Simulation summary

With r²SCAN+rVV10, we obtain for a surface O atom (bonded to 2 Ti, and to Ga of the adsorbate; level with the adsorbate-free surface's top heavy atom) beside intact adsorbed GaEt3 on clean anatase TiO2(101) surface (coverage 0.86 per nm²) a shortest bond length O-Ti of 1.87 Å, a longest bond length O-Ti of 1.91 Å and a bond length O-Ga (to the adsorbate) of 2.14 Å.